Task: estimate the PBE result for cubic cerium(IV) oxide (sheared by +4.5% between the [110] and [001] axes).
Answer: energy relative to the unstrained cell 4.241 meV/atom and shear stress 2.232 GPa

Q: What does PET-MAD-S 1.6 (machine-learned potential) give for YScSi2O7 in C2 (+2.4% biaxial strain in the (001) plane)?
A: The energy relative to the unstrained cell is 9.540 meV/atom and the mean in-plane stress, positive in tension is 5.143 GPa.

Task: estimate the PET-MAD-S 1.6 (machine-learned potential) result for GeZrO<sub>4</sub> in #65 (-1% strain applied along the [010] axis).
Answer: energy relative to the unstrained cell 1.626 meV/atom and uniaxial stress, positive in tension -4.836 GPa

Task: estimate the r2SCAN result for a two-dimensional crystal of SnPtS<sub>4</sub> (uniaxial Δa/a<sub>0</sub> = +3%, with a the shortest lattice vector).
Answer: energy relative to the unstrained cell 8.976 meV/atom and uniaxial stress, positive in tension 2.577 N/m

Q: What does LDA give for 4H-GeC in P63mc (+2% biaxial strain in the (0001) plane, other dimensions held)?
A: The energy relative to the unstrained cell is 14.66 meV/atom and the mean in-plane stress, positive in tension is 9.827 GPa.

Q: What does PET-OMat-S+D3(BJ) (machine-learned potential) give for rhombohedral aluminium carbide in #166 (biaxial ε<sub>∥</sub> = -1.5%, (0001) plane)?
A: The energy relative to the unstrained cell is 7.318 meV/atom and the mean in-plane stress, positive in tension is -7.097 GPa.

Q: What does rev-vdW-DF2 give for alpha-GeSe in Pnma (-0.8% biaxial strain in the (100) plane)?
A: The energy relative to the unstrained cell is 1.040 meV/atom and the mean in-plane stress, positive in tension is -0.831 GPa.

Q: What does rigid-ion Morse (force field) give for ordered Ba<sub>0.5</sub>Ca<sub>0.5</sub>TiO<sub>3</sub> in #123 (-1% strain applied along the [001] axis)?
A: The energy relative to the unstrained cell is 0.645 meV/atom and the uniaxial stress, positive in tension is -1.748 GPa.